Simulation summary

r2SCAN on r2SCAN+rVV10 geometries gives a C atom (in C5H9O2; bonded to 2 C and O) of reacted acetylacetone (enol) (turned into C5H9O2 (with H from the slab, on Si)) on H-terminated Si(110) (one H per top-layer Si atom) (coverage 0.80 per nm²) (remark: other products may be lower) a Bader charge of C (ground state) of 0.30 e, a Bader charge of C (with the core hole, counting its charge) of -0.61 e and an adsorbate's gain of Bader electrons with the core hole (which overstates the charge transfer) of 0.14.